Q: What does DFT (r2SCAN) give for triclinic HfZr$_6$Zn$_2$ in P-1?
A: The enthalpy of formation is -0.04 eV atom⁻¹.

Task: estimate the DFT (r2SCAN) result for rhombohedral ordered Ba$_{0.25}$Sr$_{0.25}$Ca$_{0.5}$Ag in R-3m.
Answer: enthalpy of formation -0.22 eV atom⁻¹

Q: What does DFT (r2SCAN) give for monoclinic Cu$_3$AgAl$_2$ in C2/c?
A: The enthalpy of formation is -0.11 eV atom⁻¹.

Q: What does DFT (r2SCAN) give for ScNiCuSn in F-43m?
A: The enthalpy of formation is -0.45 eV atom⁻¹.

Task: estimate the DFT (r2SCAN) result for Y2Rh4Ga3 in Cmce.
Answer: enthalpy of formation -0.91 eV atom⁻¹

Q: What does DFT (r2SCAN) give for orthorhombic Ni$_3$Cu$_2$Ge in Cmmm?
A: The enthalpy of formation is -0.10 eV atom⁻¹.

Task: estimate the DFT (r2SCAN) result for orthorhombic Rh$_2$IrGa$_4$ in Cmmm.
Answer: enthalpy of formation -0.57 eV atom⁻¹

Q: What does DFT (r2SCAN) give for rhombohedral Mg$_2$Fe$_3$Sb in R-3m?
A: The enthalpy of formation is 0.07 eV atom⁻¹.

Task: estimate the DFT (r2SCAN) result for tetragonal SrMg$_9$Ir$_2$ in I4$_1$/amd.
Answer: enthalpy of formation -0.24 eV atom⁻¹

Task: estimate the DFT (r2SCAN) result for cubic CaIr$_4$Sb$_{12}$ in Im-3.
Answer: enthalpy of formation -0.42 eV atom⁻¹

Q: What does r2SCAN+rVV10 give for Cl6Li2PuRb in R-3, rhombohedral?
A: The enthalpy of formation is -2.28 eV atom⁻¹.

Task: estimate the DFT (r2SCAN) result for Mn2Ni9Ga in P4/mmm.
Answer: enthalpy of formation -0.23 eV atom⁻¹

Q: What does DFT (r2SCAN) give for LaYRh2B2N2 in P4mm?
A: The enthalpy of formation is -1.25 eV atom⁻¹.

Task: estimate the DFT (r2SCAN) result for Y2Pt2Si in C2/c.
Answer: enthalpy of formation -1.21 eV atom⁻¹

Task: estimate the DFT (r2SCAN) result for triclinic CaBi$_6$O$_4$(AsO$_4$)$_4$ in P-1.
Answer: enthalpy of formation -1.58 eV atom⁻¹

Task: estimate the DFT (r2SCAN) result for monoclinic TaV$_2$Ga$_2$ in C2/m.
Answer: enthalpy of formation -0.21 eV atom⁻¹